Calculated properties

formula  case  theory  remark  result
amorphous GaZnO_x (Ga/Zn = 1/2)  O atom (bonded to 1 Ga and 2 Zn; 3.79 Å from the defect) at an O vacancy (charge +2; the missing O was bonded to 1 Ga and 2 Zn; nearest metals Zn at 1.9 Å, Ga at 2.2 Å, Zn at 2.6 Å, Ga at 3.2 Å and Ga at 3.9 Å)  LAK on r²SCAN geometries  such values missed their lab check; a learned potential made the glass; includes a lasting rearrangement of the glass; the sign means little, as η is near 1  quadrupole coupling C_Q of ¹⁷O 4.30 MHz
amorphous InZnO_x (In/Zn = 5/1)  O atom (bonded to 4 In at 2.06 to 2.32 Å), defect-free, quenched sample 4  HSE06 on r²SCAN geometries  such values missed their lab check; a learned potential made the glass  quadrupole coupling C_Q of ¹⁷O -2.13 MHz
initially clean Pd(111) after adsorption of 3.8 Br atoms per nm²  reaction Br(g) → Br(surface), 0.79 nm² cell  r²SCAN+rVV10  this method missed its lab check; its electronic state is in doubt; r2SCAN+rVV10's magnetism here may be an artefact  mean reaction energy (from zero up to this coverage) -3.30 eV
Zn2SnO4 (P4122) doped with 1.5×10^21 cm^-3 Ti on Zn sites (6.25% substitution)  periodic array of neutral dopants, site beside 6 O, at the undoped r2SCAN lattice, site symmetry 2, no spin-orbit coupling  TASK on r²SCAN geometries  not checked against measurements; the Fermi level is uncertain  Fermi level above the conduction band edge 1.252 eV